formula & system & functional & remark & result \\
\hline
an extra K atom in amorphous sp²-bonded BN & charge +1, mean over cells' lowest sites & DFT-r2SCAN & the glass is a bond-switching model; the guest binds to a flaw of the glass in some cells & Bader charge of K 0.87 e; net spin moment 0 μB \\
an extra K atom in organosilicate glass (SiCOH) with CH2 as a quarter of its bridges & charge +1, mean over cells' lowest sites & DFT-r2SCAN & the glass is a bond-switching model & Bader charge of K 0.90 e; net spin moment 0 μB \\
interstitial K in amorphous Ta$_{36}$Si$_{14}$N$_{50}$ & relaxed from the largest voids, mean over sites & DFT-r2SCAN & a learned potential made the glass & Bader charge of K (at the easiest hop's saddle) 0.70 e; Bader volume of K (at the easiest hop's saddle) 14.9 Å³; magnetic moment of K (at the easiest hop's saddle) 0.0 μB; distance from K to its nearest atom (at the easiest hop's saddle) 2.38 Å \\
one K atom on free-standing monolayer 1H-MoS2 with a 21.8° tilt boundary of pentagons and heptagons, with Mo-Mo bonds & where it lands & r²SCAN+rVV10 & - & Bader charge of K 0.89 e; Hirshfeld moment of K 0.00 μB; net spin moment 1 μB; shortest K-S distance 3.13 Å; shortest K-Mo distance 3.78 Å \\